{"compound": "GeSiC₂", "space_group": "P4̄m2, #115", "method": "MGGAC", "calculated energy gap [eV]": 2.1}
{"compound": "Ti₂HfScO₄", "space_group": "P2/m, #10", "method": "WC", "calculated energy gap [eV]": 0.0}
{"compound": "CsHS", "space_group": "P21/m", "system": "+1% biaxial strain in the (010) plane", "method": "DD-RSH-CAM", "calculated energy gap [eV]": 6.0}
{"compound": "zinc-blende magnesium selenide", "space_group": "F4̄3m, #216", "system": "+3.6% shear strain between [001] and [110]", "method": "HSE06", "calculated energy gap [eV]": 3.5, "measured": "unstrained MgSe (zinc blende, F-43m): band gap 4.05 eV (300 K)"}